DFT results

Within r2SCAN+U, NiCoScF$_7$ in C222$_1$, orthorhombic is found to have a ρ of 4.04 g/cm^3 and a decomposition energy (negative if stable) of 36 meV per atom.
Rb$_6$Ti$_7$Te$_{14}$ in P$\bar{3}$, trigonal was studied in DFT (r2SCAN), where its ρ equals 4.96 g/cm^3, its decomposition energy (negative if stable) equals 44 meV per atom and its crystal binding energy relative to isolated atoms equals 3.56 eV per atom.
Within DFT (r2SCAN), In2NbO5 in P21/c is found to have a ρ of 5.96 g/cm^3, a decomposition energy (negative if stable) of 52 meV per atom and a crystal binding energy relative to isolated atoms of 5.40 eV per atom.
HoOCl in P4/nmm, tetragonal was studied in r2SCAN+rVV10, where its ρ equals 7.38 g/cm^3.
Within DFT (r2SCAN), SrGePN$_3$ in C2, monoclinic is found to have a ρ of 4.78 g/cm^3, a decomposition energy (negative if stable) of 115 meV per atom and a crystal binding energy relative to isolated atoms of 4.67 eV per atom.
GeV$_2$N$_4$ in Fd$\bar{3}$m, cubic was studied in DFT (PBEsol), where its ρ equals 5.64 g/cm^3, its decomposition energy (negative if stable) equals 140 meV per atom and its D(E$_F$) equals 0.51 per eV per atom.
CrMn$_2$SiC in Cmcm, orthorhombic was studied in DFT (PBEsol), where its ρ equals 6.66 g/cm^3, its decomposition energy (negative if stable) equals 82 meV per atom and its D(E$_F$) equals 0.67 per eV per atom.
Within r2SCAN+U, Cu$_7$Co$_{17}$O$_{32}$ in P$\bar{4}$m2, tetragonal is found to have a ρ of 6.28 g/cm^3 and a decomposition energy (negative if stable) of 5 meV per atom.
Within r2SCAN+U+rVV10, BiMnF$_6$ in P$\bar{1}$, triclinic is found to have a ρ of 6.08 g/cm^3 and a decomposition energy (negative if stable) of 13 meV per atom.
Within DFT (r2SCAN), NiIn$_4$C$_2$ in P$\bar{3}$, trigonal is found to have a ρ of 6.67 g/cm^3, a decomposition energy (negative if stable) of 60 meV per atom, a crystal binding energy relative to isolated atoms of 4.24 eV per atom and a D(E$_F$) of 0.29 per eV per atom.
Within DFT (r2SCAN), Ag4CdFe2SnO8 in P1 is found to have a ρ of 6.27 g/cm^3, a decomposition energy (negative if stable) of 142 meV per atom and a crystal binding energy relative to isolated atoms of 3.95 eV per atom.
Within DFT (r2SCAN), GdFe3Si2 in P63/mmc is found to have a ρ of 6.96 g/cm^3, a crystal binding energy relative to isolated atoms of 5.04 eV per atom and a D(E$_F$) of 0.475 per eV per atom.
AcMgAgBiAs in P3m1, trigonal was studied in r2SCAN+rVV10, where its ρ equals 7.62 g/cm^3, its decomposition energy (negative if stable) equals 60 meV per atom and its crystal binding energy relative to isolated atoms equals 3.68 eV per atom.
Within DFT (r2SCAN), AlSiO$_2$N in Cc, monoclinic is found to have a ρ of 3.95 g/cm^3 and a crystal binding energy relative to isolated atoms of 6.02 eV per atom.
Within DFT (r2SCAN), Rh3Te8 in P2/m is found to have a ρ of 7.79 g/cm^3, a decomposition energy (negative if stable) of 12 meV per atom, a crystal binding energy relative to isolated atoms of 3.52 eV per atom and a D(E$_F$) of 0.43 per eV per atom.
Within r2SCAN+U, K$_4$Fe$_3$GaO$_8$ in Cc, monoclinic is found to have a ρ of 3.57 g/cm^3 and a decomposition energy (negative if stable) of 29 meV per atom.